Crystal	Symmetry	Case	Theory	Remark	Result
clean (100) facet of the cubic polymorph of TaN (distorted structure)	-	C atom (bonded to H and 2 C; one of 2 alike) of intact adsorbed CoCp2, θ = 0.65 nm⁻²	PBEsol ΔSCF on r2SCAN+rVV10 geometries	its lab check passed, but had no case like this; the thin slab distorts; the surface is metastable, as it has a lower form; partly dissociated, with a bond stretched by over 18%; the slab is probably too thin, so it may be 0.4 eV off	core-level C 1s binding energy (from the Fermi level, calibrated to one measured line) 284.51 eV
aqueous reaction in which F⁻ breaks the Ge-Ge bond of the Ge model cluster Ge(GeH3)(OH)2-GeH3	-	6 additional explicit water molecules, 1 M etchant, associative mechanism	ωB97M-V/C-PCM//B3LYP-D4	this method missed its lab check	Gibbs energy of the product complex relative to the separated reactants (25 °C) 32.2 kJ/mol
orthorhombic hafnium oxide	Pca21, No. 29	N–Sc complex (N_O–Sc_Hf), charge 0, at a 3-fold site of O, C1 symmetry, local vibrational mode: the only one, mainly a stretch of O-N	r²SCAN	its lab check passed, but had no case like this; may lie within the host's longitudinal optical band	harmonic wavenumber 799 cm-1
aluminum fluoride	-	PKA on the Al sublattice, α-AlF3, coordination 6 (F), 176-atom cell at 0 K, knock-on direction ≈3° from [10-10] and 40° from the nearest bonded neighbour, miss distance 1.1 Å to the F atom 1.4 Å ahead, single run with 81 eV recoil energy	HSE06 on r2SCAN geometries	not checked against measurements	potential energy over the perfect crystal's (at the trajectory's highest frame) 50.65 eV
hydroxyl-covered monoclinic ZrO2(-111) with a bridging OH density of 4.5 × 10¹⁴ cm⁻²	-	C atom (in C12H29N3Ta; bonded to 2 H, N and C; one of 4 alike) of the adsorbed product of the step O-H* + Ta(NtBu)(NEt2)3 → O-Ta(NtBu)(NEt2)2* + HNEt2, θ = 0.75 nm⁻²	r2SCAN ΔSCF on r2SCAN+rVV10 geometries	not checked against measurements; the product may have lower forms	core-level C 1s binding-energy shift (relative to C bonded to 2 H, N and C in gaseous Ta(NtBu)(NEt2)3, a mean over 6 such atoms) -0.70 eV; initial-state part of the C 1s shift (relative to C bonded to 2 H, N and C in gaseous Ta(NtBu)(NEt2)3, a mean over 6 such atoms) 0.37 eV; final-state (screening) part of the C 1s shift (relative to C bonded to 2 H, N and C in gaseous Ta(NtBu)(NEt2)3, a mean over 6 such atoms) -1.07 eV
amorphous In-Ga-Zn-O (In:Ga:Zn = 2:1:1)	-	O atom (bonded to 1 In and 2 Ga; 3.51 Å from the defect) at an O vacancy with one H 2.6 Å away (charge -1; as H on metal; the missing O was bonded to 1 In, 1 Ga and 2 Zn; the metals nearest to the vacant site are Ga at 1.6 Å, In at 1.7 Å, Zn at 2.2 Å, Zn at 2.3 Å and Zn at 3.6 Å)	LAK on r2SCAN geometries	such values missed their lab check; a learned potential made the glass; metals trap two of the electrons, and in HSE06 such forms are almost never as stable as charge +1	quadrupole coupling C_Q of ¹⁷O 3.99 MHz
(101) face of alpha-cristobalite SiO2 carrying 4.9 hydroxyls per square nanometre as single silanols	-	C atom (in C5H5FeO3; bonded to H, 2 C and Fe; one of 3 alike) of the adsorbed product of the step O-Fe(C5H5)* + O3 → O-Fe(C5H5O3)* (earlier: FeCp2 binds at O-H and loses Cp as CpH), θ = 0.61 nm⁻²	r2SCAN ΔSCF on r2SCAN+rVV10 geometries	its lab check passed, but had no case like this; the product may have lower forms; less sure, as electrons probably drifted into a level that the hole pulls down	core-level C 1s binding energy (from the vacuum level of the adsorbate-free surface, calibrated to one measured line) 290.18 eV
GeO2 in the amorphous state	-	reaction Ge-O + CH3OH → Ge-OCH3 + H-O of one molecule with one Ge-O bond, one site chosen for a low-lying TS, d(Ge–O) = 1.75 Å, ∠Ge–O–Ge = 113°, 4 O on the attacked Ge, 2 Ge on the leaving O	rev-vdW-DF2 on r2SCAN+rVV10 geometries	the same calculation in r2SCAN+rVV10 missed its lab check on reaction energies; a learned potential made the glass; the attacked bond doesn't fully break	reaction energy (from the free gas and the empty glass, negative if favourable) -0.66 eV
amorphous In-Ga-Zn-O (In:Ga:Zn = 1:2:1)	-	O atom (bonded to 2 Ga and 1 Zn; 3.88 Å from the defect) at an O vacancy holding one H (charge -1; as H on metal; the missing O was bonded to 2 In, 1 Ga and 1 Zn; nearest metals Zn at 1.9 Å, In at 2.3 Å, In at 2.3 Å, Ga at 2.5 Å and In at 3.4 Å)	r²SCAN	not checked against measurements; a learned potential made the glass; it may ionize in a larger cell; metals trap two of the electrons, and in HSE06 such forms are almost never as stable as charge +1; without the cell's charged background, about 0.2 eV higher per unit of positive charge; with the core hole its sign may differ	initial-state O 1s binding-energy shift (relative to its element's mean in the defect-free film) -0.36 eV; initial-state O 1s binding-energy shift (relative to the same atom without the defect) -0.20 eV
bare (110) surface of InAs	-	band of the antisymmetric Mo-O stretch of O bonded to In and Mo (one mode per cell) at the reacting site after the step MoO2Cl2 → MoO2Cl* + Cl*, A_cell = 1.6 nm²	GGA-PBEsol	the product may have lower forms	mean length of the stretching bonds 1.724 Å
reaction AlBrCl2* → AlCl2* + Br* on Al-terminated D023-ZrAl3(110)	-	-	r2SCAN+rVV10//rev-vdW-DF2	the same calculation in rev-vdW-DF2 missed its lab check	activation barrier from the adsorbed reactant 0.09 eV; energy of the transition state relative to the gas-phase reactant -2.27 eV
clean InSb (110)	-	reaction Ga(CH3)3(g) → Ga(CH3)2* + CH3* (dissociative adsorption; Ga(CH3)2 goes to the Sb atom and CH3 to the In atom) at two bonded surface atoms (bare In and bare Sb), lateral cell area of 1.80 nm²	r2SCAN+rVV10	not checked against measurements	adsorption energy before reaction (negative if bound) -0.68 eV; reaction energy (from the separated reactants to the product) -0.91 eV
an intermediate of the gas-phase ligand exchange Ti(CH3)3I + Al(CH3)3 → Ti(CH3)4 + Al(CH3)2I	-	singlet, with both the old and the new bonds, off the path	r2SCAN-D4//ωB97X-D3(BJ)	not checked against measurements	enthalpy at 298 K relative to the separated reactants -18.3 kJ/mol
O2 adsorbate on 4H-SiC(000-1) with a complete C–H termination layer	-	non-dissociative adsorption, θ = 1.02 nm⁻²	r2SCAN+rVV10	the gap nearly closes, so it's sensitive to the cell and method; at best metastable, as a reacted form is lower in r2SCAN+rVV10	deformation energy of the surface 0.00 eV; deformation energy of the adsorbate 0.00 eV; interaction energy of the deformed adsorbate and surface -0.10 eV; nonlocal dispersion term of the adsorption energy -0.07 eV; zero-point energy change on adsorption 0.01 eV; highest harmonic wavenumber of the adsorbate 1578 cm-1
one carbon atom introduced into the amorphous TaC structure	-	mean across simulation cells, at the energetically most favorable site	r²SCAN	a most stable site has a host atom moved to another place, and a lower one may have been missed; a learned potential made the glass	distance from C to the nearest host atom 2.10 Å; coordination number of C 5
amorphous In-Ga-Zn-O (In:Ga:Zn = 1:3:2)	-	O atom (neighbours Ga at 1.93 Å (which has 3 O), Ga at 1.97 Å (4 O), Zn at 2.10 Å (5 O), In at 2.27 Å (5 O); 2.87 Å from the defect) at an O vacancy (charge 0; the missing O was bonded to 2 Ga and 1 Zn; nearest metals Ga at 1.5 Å, Ga at 1.5 Å, Zn at 2.0 Å, Ga at 2.9 Å and Zn at 3.5 Å)	r2SCAN ΔSCF	not checked against measurements; a learned potential made the glass	core-level O 1s binding-energy shift (relative to its element's mean in the defect-free film) 0.28 eV